First-principles data

Boltzmann equation in the hybrid HSE06 run on CdInAsS (R3m, no. 160) finished: relative coherence contribution to the lattice thermal conductivity at 300 K (BTE, HSE06) = 0.47 %, lattice thermal conductivity anisotropy ratio κ_max/κ_min at 300 K (BTE, HSE06) = 1.02, lattice thermal conductivity along the least conductive direction at 300 K (BTE, HSE06) = 14.61 W/m-K, mean frequency-normalised phonon linewidth at 300 K from HSE06 Boltzmann transport = 1.19 %, κ_l,avg (HSE06, T = 300 K) = 14.71 W/m-K
Boltzmann equation in the hybrid HSE06 run on AgZn2InTe4 (I-42m) finished: relative coherence contribution to the lattice thermal conductivity at 300 K (BTE, HSE06) = 1.90 %, lattice thermal conductivity anisotropy ratio κ_max/κ_min at 300 K (BTE, HSE06) = 1.02, lattice thermal conductivity along the least conductive direction at 300 K (BTE, HSE06) = 4.23 W/m-K, mean relative phonon linewidth at 300 K (HSE06) = 1.5 %, mean phonon thermal conductivity at 300 K from Boltzmann transport with the HSE06 hybrid functional = 4.28 W/m-K
Boltzmann equation in the hybrid HSE06+D3 run on Sn2O3 (tin sesquioxide) (R-3, no. 148) (remark: relaxed again to a c axis 12% shorter than its try's) finished: relative coherence contribution to the lattice thermal conductivity at 300 K (BTE, HSE06) = 1.10 %, mean frequency-normalised phonon linewidth at 300 K from HSE06 Boltzmann transport = 1.07 %, κ_l,avg (HSE06, T = 300 K) = 18.8 W/m-K
Boltzmann equation in the hybrid HSE06 run on Gd2WO6 (P212121, no. 19) finished: relative coherence contribution to the lattice thermal conductivity at 300 K (BTE, HSE06) = 13.15 %, mean frequency-normalised phonon linewidth at 300 K from HSE06 Boltzmann transport = 2.50 %
Boltzmann equation in the hybrid HSE06 run on boron oxide-I finished: relative coherence contribution to the lattice thermal conductivity at 300 K (BTE, HSE06) = 5.72 %, lattice thermal conductivity anisotropy ratio κ_max/κ_min at 300 K (BTE, HSE06) = 2.44, lattice thermal conductivity along the least conductive direction at 300 K (BTE, HSE06) = 3.57 W/m-K, mean frequency-normalised phonon linewidth at 300 K from HSE06 Boltzmann transport = 1.51 %, κ_l,avg (HSE06, T = 300 K) = 6.98 W/m-K; vs expt.: B2O3 (amorphous): thermal conductivity = 0.58 W/(m K) (300 K)
Boltzmann equation in the hybrid HSE06 run on Rb2Zn3O4 (C2/c) finished: relative coherence contribution to the lattice thermal conductivity at 300 K (BTE, HSE06) = 12.34 %, lattice thermal conductivity anisotropy ratio κ_max/κ_min at 300 K (BTE, HSE06) = 1.50, lattice thermal conductivity along the least conductive direction at 300 K (BTE, HSE06) = 2.02 W/m-K, mean frequency-normalised phonon linewidth at 300 K from HSE06 Boltzmann transport = 2.74 %, mean phonon thermal conductivity at 300 K from Boltzmann transport with the HSE06 hybrid functional = 2.37 W/m-K, κ_l,avg (HSE06, T = 300 K, grain size 20 nm) = 1.26 W/m-K
Boltzmann equation in the hybrid HSE06 run on Ca2PF (Pmmn, no. 59) finished: relative coherence contribution to the lattice thermal conductivity at 300 K (BTE, HSE06) = 5.04 %, lattice thermal conductivity anisotropy ratio κ_max/κ_min at 300 K (BTE, HSE06) = 1.44, lattice thermal conductivity along the least conductive direction at 300 K (BTE, HSE06) = 4.88 W/m-K, mean frequency-normalised phonon linewidth at 300 K from HSE06 Boltzmann transport = 1.79 %, mean phonon thermal conductivity at 300 K from Boltzmann transport with the HSE06 hybrid functional = 5.84 W/m-K, κ_l,avg (HSE06, T = 300 K, grain size 20 nm) = 3.22 W/m-K
Boltzmann equation in the hybrid HSE06 run on CuZn2InSe4 (I-42m, no. 121) finished: relative coherence contribution to the lattice thermal conductivity at 300 K (BTE, HSE06) = 1.88 %, lattice thermal conductivity anisotropy ratio κ_max/κ_min at 300 K (BTE, HSE06) = 1.04, lattice thermal conductivity along the least conductive direction at 300 K (BTE, HSE06) = 7.77 W/m-K, mean relative phonon linewidth at 300 K (HSE06) = 1.7 %, mean phonon thermal conductivity at 300 K from Boltzmann transport with the HSE06 hybrid functional = 7.87 W/m-K
Boltzmann equation in the hybrid HSE06 run on Na3Cu2FeO6 (C2/m, no. 12) finished: relative coherence contribution to the lattice thermal conductivity at 300 K (BTE, HSE06) = 4.33 %, mean frequency-normalised phonon linewidth at 300 K from HSE06 Boltzmann transport = 1.54 %
Boltzmann equation in the hybrid HSE06 run on LuAuO2 (R-3m, no. 166) finished: relative coherence contribution to the lattice thermal conductivity at 300 K (BTE, HSE06) = 0.57 %, lattice thermal conductivity anisotropy ratio κ_max/κ_min at 300 K (BTE, HSE06) = 1.48, lattice thermal conductivity along the least conductive direction at 300 K (BTE, HSE06) = 13.58 W/m-K, mean frequency-normalised phonon linewidth at 300 K from HSE06 Boltzmann transport = 1.37 %, κ_l,avg (HSE06, T = 300 K) = 15.77 W/m-K
Boltzmann equation in the hybrid HSE06 run on ZnGe(SO4)3 (R3c) finished: relative coherence contribution to the lattice thermal conductivity at 300 K (BTE, HSE06) = 44.87 %, κ_lat anisotropy (most conductive over least conductive direction) at T = 300 K in HSE06 = 1.49, κ_L along the lowest-κ_L direction (HSE06, 300 K) = 1.18 W/m-K, mean relative phonon linewidth at 300 K (HSE06) = 5.6 %, mean phonon thermal conductivity at 300 K from Boltzmann transport with the HSE06 hybrid functional = 1.38 W/m-K
Boltzmann equation in the hybrid HSE06+D3 run on HfSe5 (Cmcm) (remark: relaxed again to a b axis 7% shorter than its try's) finished: relative coherence contribution to the lattice thermal conductivity at 300 K (BTE, HSE06) = 3.95 %, mean frequency-normalised phonon linewidth at 300 K from HSE06 Boltzmann transport = 1.62 %
Boltzmann equation in the hybrid HSE06 run on CuInTeS (I212121) finished: relative coherence contribution to the lattice thermal conductivity at 300 K (BTE, HSE06) = 2.06 %, κ_lat anisotropy (most conductive over least conductive direction) at T = 300 K in HSE06 = 1.17, κ_L along the lowest-κ_L direction (HSE06, 300 K) = 4.24 W/m-K, mean relative phonon linewidth at 300 K (HSE06) = 2.9 %, mean phonon thermal conductivity at 300 K from Boltzmann transport with the HSE06 hybrid functional = 4.60 W/m-K
Boltzmann equation in the hybrid HSE06 run on ilmenite zinc metastannate finished: relative coherence contribution to the lattice thermal conductivity at 300 K (BTE, HSE06) = 5.55 %, lattice thermal conductivity anisotropy ratio κ_max/κ_min at 300 K (BTE, HSE06) = 1.44, lattice thermal conductivity along the least conductive direction at 300 K (BTE, HSE06) = 5.05 W/m-K, mean frequency-normalised phonon linewidth at 300 K from HSE06 Boltzmann transport = 2.41 %, κ_l,avg (HSE06, T = 300 K) = 6.5 W/m-K
Boltzmann equation in the hybrid HSE06 run on Ni2GeO4 (Fd-3m) finished: relative coherence contribution to the lattice thermal conductivity at 300 K (BTE, HSE06) = 1.78 %, mean relative phonon linewidth at 300 K (HSE06) = 1.1 %
Boltzmann equation in the hybrid HSE06 run on YS2 (yttrium disulfide) (C2/m, no. 12) finished: relative coherence contribution to the lattice thermal conductivity at 300 K (BTE, HSE06) = 1.43 %, lattice thermal conductivity anisotropy ratio κ_max/κ_min at 300 K (BTE, HSE06) = 1.25, lattice thermal conductivity along the least conductive direction at 300 K (BTE, HSE06) = 7.48 W/m-K, mean relative phonon linewidth at 300 K (HSE06) = 1.0 %, κ_l,avg (HSE06, T = 300 K) = 8.25 W/m-K